| formula | system | functional | average QTAIM atomic charge of Ca [e] | average QTAIM atomic charge of Zr [e] | average QTAIM atomic charge of O [e] |
|---|---|---|---|---|---|
| polar orthorhombic ZrO2 (space group 29) with cation-site Ca at 6.25% and compensating O vacancies on 3.12% of the O sublattice | epitaxially strained to the (001) plane of the polar phase at +2% biaxial strain, in its own lowest-energy orientation, single Zr30Ca2O62 SQS | r2SCAN+rVV10 | 1.60 | 2.68 | -1.35 |